Formula  Symmetry  Case  Method  Remark  Result
Bi1 I2 S2 Sb1  Pmn2_1  two-dimensional (2D) nanosheet, thickness 1 layer  PBE+D3  -  average electron effective mass 0.26 m_0
ordered Ga0.75Al0.25N  Pm  C_N center (site 1 of 4), dopant: C, 6.25%  DFT (PBE)  -  a 5.216 Å; length of lattice vector b 3.202 Å; c-axis length 5.549 Å; mean distance between the dopant and its 4 nearest neighbours 1.975 Å; relative change in volume per atom 0.929 %
ordered W0.5Mo0.5Si2  C2/m  (100) facet, film 3.9 angstroms in thickness  RPBE  -  electronic density of states near the Fermi level (within about 0.2 eV) 1.104 states/eV per atom
Ge2 Si1  P3m1  Ga_Si center (site 3 of 4), 1 in every 12 substituted  DFT (PBE)  doubtful: it includes the strain energy of another functional's geometry  energy of substitution 0.02 eV